r²SCAN run on CdSnSi2O7 (C2) (remark: doubtful: it includes the strain energy of another functional's geometry) finished: enthalpy of formation = -2.44 eV/atom
PET-MAD-S 1.6 (machine-learned potential) run on SbGaSe2Te (R3m) (remark: doubtful: it includes the strain energy of another functional's geometry) finished: enthalpy of formation = -0.32 eV/atom
LDA run on ZnRh2O4 (Fd-3m) finished: enthalpy of formation = -1.37 eV/atom
PBE run on YTeF (P4/nmm) finished: enthalpy of formation = -2.53 eV/atom
PET-MAD-S 1.6 (machine-learned potential) run on galena (PbS) (Fm-3m) finished: enthalpy of formation = -0.71 eV/atom; vs measured: formation enthalpy -98.32 kJ/mol, or -0.5095 eV/atom (single crystal, 298.15 K)
PBEsol run on Ru2HgSi (P4/mmm) finished: enthalpy of formation = -0.15 eV/atom
r²SCAN run on Ag4SeTe (Pc) finished: enthalpy of formation = -0.10 eV/atom
r2SCAN+rVV10 run on WNbGeSi3 (Pm) (remark: doubtful: it includes the strain energy of another functional's geometry) finished: enthalpy of formation = -0.31 eV/atom
SevenNet-l3i5 (machine-learned potential) run on Sr2AlTaO6 (P4/mcc) finished: enthalpy of formation = -3.03 eV/atom
PBEsol run on A15 trichromium silicide finished: enthalpy of formation = -0.40 eV/atom; vs measured: formation enthalpy -140 kJ/mol (298 K)
LDA run on Cs3CuO (P6_3/mmc) finished: enthalpy of formation = -0.47 eV/atom
PBEsol run on YGaAl2O6 (R32) finished: enthalpy of formation = -2.84 eV/atom